Simulation summary

Compound & Space group & Functional & Remark & Net moment [μB per atom] \\
\hline
Cd9Te7Se2 & Cmc21 & r2SCAN+rVV10 & - & 0.00 \\
orthorhombic ZnGaPS & Pmm2, no. 25 & r²SCAN & - & 0.00 \\
A15 V3Sb & - & r²SCAN & - & 0.00 \\
cubic Zr3Sn & Pm-3m, no. 221 & r²SCAN & - & 0.00 \\
monoclinic TlCuZn10S12 & Cm, no. 8 & r2SCANh & - & 0.00 \\
orthorhombic Ta5MoTe4 & Cmmm, no. 65 & LDA & - & 0.00 \\
monoclinic NH4Mo5S10·2NH3 & Pm, no. 6 & r2SCAN+rVV10 & the magnetic order is undecided & 0.01 \\
Al3MoO6 & R32 & r2SCAN+U & - & 0.00 \\
tetragonal KCu2SbSe4 & I-42m, no. 121 & r2SCAN+rVV10 & - & 0.00 \\
tetragonal Mg2MoO4 & P4122, no. 91 & r2SCAN+U & - & 0.00 \\
Bi13O20 & R3 & r²SCAN & - & 0.00 \\
monoclinic PbSn3Nb4O12F4 & P2/c, no. 13 & r2SCAN+rVV10 & - & 0.00 \\
hexagonal KC7Bi3 & P6/m, no. 175 & r2SCAN+rVV10 & - & 0.00 \\
NaLiY14Si16 & Pmm2 & r²SCAN & - & 0.00 \\
cubic ScWMo2 & Fm-3m, no. 225 & r²SCAN & - & 0.00 \\
dreyerite (bismuth vanadium tetraoxide) & - & r2SCAN+U & - & 0.00 \\